LAK on r²SCAN geometries predicts that an O atom (bonded to 1 Ga and 3 Zn; 3.38 Å from the defect) at interstitial H (charge -1; as H on metal; nearest metals Zn at 1.6 Å, Ga at 1.9 Å, Ga at 2.7 Å, Zn at 2.7 Å and Zn at 3.6 Å) in In-Ga-Zn oxide (amorphous, 1:3:2 metal atomic ratio) (remark: such values missed their lab check; a learned potential made the glass; usually not the lowest form at this charge) has an electric quadrupole coupling constant C_Q of the O-17 nucleus of -1.89 MHz.
r2SCAN meta-GGA predicts that an O atom (bonded to 3 In; 2.93 Å from the defect) at interstitial H (charge -1; as a hydroxyl; nearest metals Zn at 2.1 Å, Zn at 2.4 Å, In at 2.7 Å, In at 2.8 Å and In at 2.9 Å) in amorphous oxide of In and Zn in the atomic ratio 2:1 (remark: such values missed their lab check; a learned potential made the glass; it may ionize in a larger cell; metals trap two of the electrons, and in HSE06 such forms are almost never as stable as charge +1) has an electric quadrupole coupling constant C_Q of the O-17 nucleus of -1.92 MHz and an electric-field-gradient (EFG) asymmetry η of 0.89.
LAK on r²SCAN geometries gives an O atom (bonded to 2 In and 2 Zn; 3.79 Å from the defect) at an O vacancy with one H 2.1 Å away (charge -1; as H on metal; the missing O was bonded to 2 In and 1 Ga; the metals nearest to the vacant site are Ga at 1.5 Å, In at 1.7 Å, In at 2.3 Å, Ga at 3.8 Å and In at 3.9 Å) in In-Ga-Zn oxide (amorphous, 2:1:1 metal atomic ratio) (remark: such values missed their lab check; a learned potential made the glass; metals trap two of the electrons, and in HSE06 such forms are almost never as stable as charge +1) an electric quadrupole coupling constant C_Q of the O-17 nucleus of 4.01 MHz.
HSE06 on r²SCAN geometries predicts that an O atom (bonded to 1 In, 2 Ga and 1 Zn; 3.00 Å from the defect) at an O vacancy holding one H (charge -1; as H on metal; the missing O was bonded to 2 In and 1 Ga; nearest metals In at 1.8 Å, In at 1.8 Å, Ga at 2.1 Å, In at 3.1 Å and Ga at 3.2 Å) in In-Ga-Zn oxide (amorphous, 4:2:3 metal atomic ratio) (remark: such values missed their lab check; a learned potential made the glass; it may ionize in a larger cell; metals trap two of the electrons, and in HSE06 such forms are almost never as stable as charge +1) has an electric quadrupole coupling constant C_Q of the O-17 nucleus of -3.68 MHz.
HSE06 on r²SCAN geometries gives an O atom (bonded to 4 Zn; 3.34 Å from the defect) at an O vacancy with one H 2.2 Å away (charge -1; as H on metal; the missing O was bonded to 2 In and 1 Zn; the metals nearest to the vacant site are Zn at 1.7 Å, In at 1.7 Å, In at 1.9 Å, Zn at 3.1 Å and Zn at 3.5 Å) in amorphous oxide of In and Zn in the atomic ratio 1:1 (remark: such values missed their lab check; a learned potential made the glass; it may ionize in a larger cell; metals trap two of the electrons, and in HSE06 such forms are almost never as stable as charge +1) an electric quadrupole coupling constant C_Q of the O-17 nucleus of 1.62 MHz.
LAK on r²SCAN geometries gives an O atom (bonded to 1 In and 2 Ga; to 2 In and 2 Ga without the defect; 2.22 Å from the defect) at an O vacancy holding two H (charge +2; as one H on metal and a hydroxyl; the missing O was bonded to 2 In and 2 Ga; nearest metals Ga at 1.9 Å, Ga at 2.4 Å, In at 2.5 Å, In at 3.0 Å and In at 3.4 Å) in In-Ga-Zn oxide (amorphous, 2:3:1 metal atomic ratio) (remark: such values missed their lab check; a learned potential made the glass) an electric quadrupole coupling constant C_Q of the O-17 nucleus of 5.04 MHz.
r2SCAN meta-GGA gives an O atom (bonded to 1 Ga and 2 Zn; 3.24 Å from the defect) at an O vacancy (charge +2; the missing O was bonded to 1 Ga and 2 Zn; nearest metals Zn at 2.0 Å, Zn at 2.7 Å, Ga at 2.7 Å, Zn at 2.8 Å and Zn at 3.0 Å) in amorphous oxide of Ga and Zn in the atomic ratio 1:5 (remark: such values missed their lab check; a learned potential made the glass; includes a lasting rearrangement of the glass; the sign means little, as η is near 1) an electric quadrupole coupling constant C_Q of the O-17 nucleus of -3.82 MHz and an electric-field-gradient (EFG) asymmetry η of 0.91.
HSE06 on r²SCAN geometries predicts that an O atom (bonded to 2 In and 2 Zn; 3.25 Å from the defect) at an O vacancy (charge 0; the missing O was bonded to 2 In and 2 Zn; nearest metals Zn at 1.5 Å, Zn at 1.6 Å, In at 2.3 Å, In at 2.6 Å and Zn at 2.9 Å) in amorphous oxide of In and Zn in the atomic ratio 1:2 (remark: such values missed their lab check; a learned potential made the glass) has an electric quadrupole coupling constant C_Q of the O-17 nucleus of -2.66 MHz.
r2SCAN meta-GGA gives an O atom (bonded to 4 In; 3.59 Å from the defect) at an O vacancy with one H 3.3 Å away (charge -1; as H on metal; the missing O was bonded to 3 In; the metals nearest to the vacant site are In at 1.4 Å, In at 1.9 Å, In at 2.3 Å, In at 3.1 Å and In at 3.8 Å) in In2O3 (amorphous) (remark: such values missed their lab check; a learned potential made the glass; metals trap two of the electrons, and in HSE06 such forms are almost never as stable as charge +1) an electric quadrupole coupling constant C_Q of the O-17 nucleus of 2.49 MHz and an electric-field-gradient (EFG) asymmetry η of 0.09.
r2SCAN meta-GGA predicts that an O atom (bonded to 3 In and 1 Ga; 3.10 Å from the defect) at an O vacancy with one H 2.5 Å away (charge -1; as H on metal; the missing O was bonded to 4 In; the metals nearest to the vacant site are In at 1.9 Å, In at 2.0 Å, In at 2.5 Å, In at 2.7 Å and Ga at 3.6 Å) in low-density non-crystalline InGaZnO4 (mass density 5.53 g/cm³) (remark: such values missed their lab check; a learned potential made the glass; metals trap two of the electrons, and in HSE06 such forms are almost never as stable as charge +1; includes a lasting rearrangement of the glass; the sign means little, as η is near 1) has an electric quadrupole coupling constant C_Q of the O-17 nucleus of -2.06 MHz and an electric-field-gradient (EFG) asymmetry η of 0.94.
HSE06 on r²SCAN geometries gives an O atom (bonded to 4 Zn; 3.43 Å from the defect) at interstitial H (charge -1; as H on metal; nearest metals Zn at 1.7 Å, Zn at 1.7 Å, Zn at 1.7 Å, Zn at 3.3 Å and Zn at 3.4 Å) in amorphous oxide of In and Zn in the atomic ratio 1:5 (remark: such values missed their lab check; a learned potential made the glass; usually not the lowest form at this charge) an electric quadrupole coupling constant C_Q of the O-17 nucleus of -4.62 MHz.
LAK on r²SCAN geometries gives an O atom (bonded to 3 Ga; to 4 Ga without the defect; 3.40 Å from the defect) at interstitial H (charge -1; as H on metal; nearest metals In at 1.7 Å, In at 2.3 Å, Ga at 3.0 Å, In at 3.1 Å and Ga at 3.1 Å) in amorphous oxide of In and Ga in the atomic ratio 1:2 (remark: such values missed their lab check; a learned potential made the glass; usually not the lowest form at this charge) an electric quadrupole coupling constant C_Q of the O-17 nucleus of 3.07 MHz.